Calculated properties

1. strontium cadmium oxide SrCd2O3 in Cmmm, on the lattice of SrCu2O3: CHGNet 0.3.0 (machine-learned potential) lowest optical phonon at the zone centre (negative if imaginary) -283.2 cm⁻¹
2. MgCd3S2Se2 in Fmm2: PET-OMat-S (machine-learned potential) lowest optical phonon at the zone centre (negative if imaginary) 52.03 cm⁻¹, mean lattice thermal conductivity at 300 K 5.618 W/(m K), mean lattice thermal conductivity at 300 K with a single isotope of each element 5.762 W/(m K)
3. strontium gallium oxide SrGa4O7 in C2/c: DFT-r2SCAN lowest optical phonon at the zone centre (negative if imaginary) 74.40 cm⁻¹, mean electronic relative permittivity 3.111, long-wavelength refractive index (mean over directions) 1.764
4. Ru-Al compound RuAl2 in I4/mmm, -1.5% uniaxial strain along [110]: DFT-r2SCAN lowest optical phonon at the zone centre (negative if imaginary) 259.6 cm⁻¹
5. rock-salt SrO in Fm-3m, +0.5% uniaxial strain along [110]: DFT-r2SCAN lowest optical phonon at the zone centre (negative if imaginary) 213.0 cm⁻¹
6. barium tungsten oxide BaWO3 in Pm-3m: MACE-MPA-0 (machine-learned potential) lowest optical phonon at the zone centre (negative if imaginary) 86.58 cm⁻¹
7. Sc2SbBi in P63/mmc: BEEF-vdW lowest optical phonon at the zone centre (negative if imaginary) 55.57 cm⁻¹
8. InGaS2 in R3m, +1% uniaxial strain along [0001], other dimensions held: rVV10 lowest optical phonon at the zone centre (negative if imaginary) 20.47 cm⁻¹